Gd3ONSe2 (space group C2/m), at T = 300 K
functional: DFT-r2SCAN
median mean free path of heat carriers: 31 nm
median speed of heat-carrying phonons: 2.1 km s⁻¹
τ_median of heat-conducting phonons: 15 ps

double perovskite MnCoNd2O6, at T = 300 K
functional: r²SCAN+U
median mean free path of heat carriers: 66 nm
median speed of heat-carrying phonons: 3.1 km s⁻¹
τ_median of heat-conducting phonons: 16 ps

Sr2O2F2 (space group C2/m), at T = 300 K
functional: DFT-r2SCAN
median mean free path of heat carriers: 19 nm
median speed of heat-carrying phonons: 2.7 km s⁻¹
τ_median of heat-conducting phonons: 6.3 ps

SnHfO4 (space group Cmmm), at T = 600 K
functional: DFT-r2SCAN
median mean free path of heat carriers: 31 nm
median speed of heat-carrying phonons: 3.4 km s⁻¹
τ_median of heat-conducting phonons: 8.0 ps

L12 InPt3, at T = 300 K
functional: DFT-r2SCAN
median mean free path of heat carriers: 12 nm
median speed of heat-carrying phonons: 1.7 km s⁻¹
τ_median of heat-conducting phonons: 6.8 ps

WLiNa3O5 (space group P-1), at T = 300 K
functional: DFT-r2SCAN
median mean free path of heat carriers: 19 nm
median speed of heat-carrying phonons: 2.9 km s⁻¹
τ_median of heat-conducting phonons: 6.4 ps

Pr3AsS5Cl2 (space group Cc), at 300 K
functional: DFT-r2SCAN
median mean free path of heat carriers: 28 nm
median speed of heat-carrying phonons: 2.3 km s⁻¹
τ_median of heat-conducting phonons: 11 ps

Sr2SiSe2S2 (space group P21/m), at T = 300 K
functional: r²SCAN+rVV10
median mean free path of heat carriers: 11 nm
median speed of heat-carrying phonons: 2.1 km s⁻¹
τ_median of heat-conducting phonons: 4.9 ps

HfCr3Cu2S8 (space group Pmna), at T = 300 K
functional: DFT-r2SCAN
median mean free path of heat carriers: 260 nm
median speed of heat-carrying phonons: 2.6 km s⁻¹
τ_median of heat-conducting phonons: 77 ps

Au2K3RbAs2 (space group Pm), at T = 300 K
functional: r²SCAN+rVV10
median mean free path of heat carriers: 15 nm
median speed of heat-carrying phonons: 1.5 km s⁻¹
τ_median of heat-conducting phonons: 9.1 ps

BaAu2SnS4 (space group C2221), at 600 K
functional: r²SCAN+rVV10
median mean free path of heat carriers: 13 nm
median speed of heat-carrying phonons: 1.4 km s⁻¹
τ_median of heat-conducting phonons: 7.5 ps

CrSrAsO6 (space group P312), at T = 600 K
functional: r²SCAN+U
median mean free path of heat carriers: 8.7 nm
median speed of heat-carrying phonons: 3.4 km s⁻¹
τ_median of heat-conducting phonons: 2.8 ps

rock-salt SrS (space group Fm-3m), at 600 K
functional: r²SCAN+rVV10
median mean free path of heat carriers: 27 nm
median speed of heat-carrying phonons: 2.7 km s⁻¹
τ_median of heat-conducting phonons: 9.9 ps

Al2Se3 (space group Cc), at T = 600 K
functional: r²SCAN+rVV10
median mean free path of heat carriers: 42 nm
median speed of heat-carrying phonons: 2.2 km s⁻¹
τ_median of heat-conducting phonons: 16 ps

Cu2Na2TeO6 (space group C2/m), at T = 600 K
functional: DFT-r2SCAN
median mean free path of heat carriers: 13 nm
median speed of heat-carrying phonons: 3.0 km s⁻¹
τ_median of heat-conducting phonons: 3.2 ps

Gd2Si2O7 (space group P-1), at T = 300 K
functional: DFT-r2SCAN
median mean free path of heat carriers: 8.9 nm
median speed of heat-carrying phonons: 2.2 km s⁻¹
τ_median of heat-conducting phonons: 4.0 ps